LDA gives Cs2MgH4 [I4/mmm] (-1.6% uniaxial strain along [100]) an E(ε) − E(0) of 0.634 meV/atom and a uniaxial stress (tension positive) of -0.649 GPa. optB88-vdW predicts that CrSn2 [I4/mmm] has a lowest zone-centre optic mode frequency (negative when imaginary) of 122.9 cm^-1. MACE-MPA-0 (machine-learned potential) gives BaH3Sn3Sr2Tl3 [R3] a mean atomic volume of 26.0 Å3/atom. SevenNet-l3i5 (machine-learned potential) predicts that ZrPd3Au2 [Cmmm] has a mean atomic volume of 17.2 Å3/atom. PBEsol gives Li2HgSiS3Te [Cm] a lowest zone-centre optic mode frequency (negative when imaginary) of 35.14 cm^-1. r2SCAN gives CaHgS3Zn [P3m1] a calculated E_gap of 1.16 eV. r2SCAN predicts that cubic BaZrO3 [Pm-3m] has a ρ of 6.176 g/cc, an average nearest-neighbor distance of 2.277 angstrom and an avg. distance from Zr to its 6 NNs of 2.103 angstrom. As measured, it has a density of 6.26 g/cm³ (cubic, theoretical (X-ray) density). vdW-DF2 predicts that IrLa2Ni [R3m] has a density of states N(E) averaged over approximately EF ± 0.2 eV of 1.214 states/eV per atom. PBEsol gives Co2P2SeS [P21] a formation energy of -0.61 eV/atom. r2SCAN gives Sr2Li3Al4Si [P-4m2] (on the lattice of Sr2Zn3Al4Si) a density of states N(E) averaged over approximately EF ± 0.2 eV of 0.400 states/eV per atom. r2SCAN gives CsGeS2Se [P1] a formation energy of -0.78 eV/atom. MS2 predicts that Al2CuGaLa [Imm2] (on the lattice of LaPdGaAl2) has a density of states N(E) averaged over approximately EF ± 0.2 eV of 0.291 states/eV per atom. PBEsol gives B2Nb4SbSn [P-6m2] a formation energy of -0.50 eV/atom. PBEsol gives AlAs2In2N [I-4m2] (-0.5% biaxial strain in the (001) plane) a calculated E_gap of 0.00 eV. SevenNet-l3i5 (machine-learned potential) gives SScSeTl [P-6m2] an incompressibility of 43 GPa. MACE-MPA-0 (machine-learned potential) predicts that Cs3RbAu2Bi2 [Pm] (remark: doubtful: it relaxed to a cell whose proportions differ from the given one's by over 8%) has a mean atomic volume of 44.6 Å3/atom.